{"formula": "ScInAl₂O₆", "sg": "P2/m", "xc": "HSE06 hybrid DFT", "theoretical minimum vertical gap between the valence and conduction bands [eV]": 5.14}
{"formula": "LaAuO₂", "sg": "R-3m", "xc": "HSE06 hybrid DFT", "HSE06 minimum same-k energy spacing from the lowest conduction band to the next near the conduction band minimum (up to 5 eV) [eV]": 2.34}
{"formula": "Ba₂PdGe₂Si", "sg": "Pmm2", "xc": "r²SCAN+rVV10", "net magnetization [μ_B/atom]": 0.00}
{"formula": "Ag₁₅Hg₂Al₁₅O₃₂", "sg": "R-3m", "xc": "r2SCAN meta-GGA", "density [g/cm³]": 6.74, "signed distance to the hull of all other phases (positive above) [meV atom⁻¹]": 43, "cohesive energy (E_coh) [eV atom⁻¹]": 4.97}
{"formula": "gamma-Li₃PS₄", "xc": "HSE06 hybrid DFT", "theoretical energy band gap [eV]": 3.95}
{"formula": "NaZn₃GaS₅", "sg": "P2₁2₁2₁", "xc": "r²SCAN+rVV10", "formation energy per atom [eV atom⁻¹]": -0.99}
{"formula": "TaW₇(110) surface", "sg": "Im-3m", "xc": "r2SCAN meta-GGA", "specific surface energy [J/m2]": 3.47}
{"formula": "Cu₁₈Co₄Te₁₅", "sg": "P4mm", "xc": "r2SCAN meta-GGA", "net magnetization [μ_B/atom]": 0.00}